First-principles data

In₂Al₃As₅ (space group R3m, no. 160) by PET-OMat-S (machine-learned potential) → G_VRH 32.22 GPa, Young's modulus E in the Hill approximation 81.55 GPa, Poisson's ratio (Hill) 0.266, Vickers hardness predicted by an empirical model 4.865 GPa, longitudinal sound velocity vl (polycrystalline) 4.788 km/s, polycrystalline transverse sound velocity 2.705 km/s
rhombohedral GeSe by r2SCAN → G_VRH 21.79 GPa, Young's modulus E in the Hill approximation 53.37 GPa, elastic constant C11 97.02 GPa, elastic constant C12 27.88 GPa, elastic constant C13 22.89 GPa
WZr₃Si₂Ge₂ (space group Pm, no. 6) by SevenNet-0 (machine-learned potential) → G_VRH 36.14 GPa, Young's modulus E in the Hill approximation 100.6 GPa, Poisson's ratio (Hill) 0.392, longitudinal sound velocity vl (polycrystalline) 5.095 km/s, polycrystalline transverse sound velocity 2.146 km/s, ΘD (elastic) 278.6 K
Cd₂SeTe (space group R3m, no. 160) by PBE → G_VRH 13.98 GPa, Young's modulus E in the Hill approximation 37.48 GPa, elastic constant C11 61.34 GPa, elastic constant C12 29.18 GPa, elastic constant C13 26.09 GPa